r²SCAN+rVV10 with HSE06 band edges run on cubic BN (110)/BiOF (001) finished: valence band offset ΔE_v (positive if lower in BiOF) = 1.48 eV, conduction band offset ΔE_c (positive if lower in BiOF) = 3.07 eV
r²SCAN+rVV10 with HSE06 band edges run on P63/mmc WSe2(0001) on Pnma SrY2O4(100) finished: valence band offset ΔE_v (positive if lower in SrY2O4) = 0.0853 eV, conduction band offset ΔE_c (positive if lower in SrY2O4) = -3.80 eV
r²SCAN+rVV10 with HSE06 band edges run on Pnnm Bi2O2S(011) on Fd-3m Ge(100) finished: valence band offset ΔE_v (positive if lower in Ge) = -1.76 eV, conduction band offset ΔE_c (positive if lower in Ge) = -1.10 eV
r²SCAN+rVV10 with HSE06 band edges run on PbI2 (0001) [4H polytype]/Sb2S3 (100) finished: valence band offset ΔE_v (positive if lower in Sb2S3) = -0.738 eV, conduction band offset ΔE_c (positive if lower in Sb2S3) = -0.324 eV
r²SCAN+rVV10 with HSE06 band edges run on Ia-3d Y3Al5O12(110) on F-43m ZnTe(110) finished: valence band offset ΔE_v (positive if lower in ZnTe) = -3.21 eV, conduction band offset ΔE_c (positive if lower in ZnTe) = 1.00 eV
r²SCAN+rVV10 with HSE06 band edges run on RuIn3 (100)/SrO (100) finished: valence band offset ΔE_v (positive if lower in SrO) = 2.86 eV, conduction band offset ΔE_c (positive if lower in SrO) = -1.36 eV
r²SCAN+rVV10 with HSE06 band edges run on Cu2ZnGeS4 (001)/Cs2TeBr6 (100) finished: valence band offset ΔE_v (positive if lower in Cs2TeBr6) = 0.850 eV, conduction band offset ΔE_c (positive if lower in Cs2TeBr6) = 0.0741 eV
r²SCAN+rVV10 with HSE06 band edges run on I-42d AgGaS2(110) on Fm-3m CaF2(110) finished: valence band offset ΔE_v (positive if lower in CaF2) = 4.75 eV, conduction band offset ΔE_c (positive if lower in CaF2) = -2.47 eV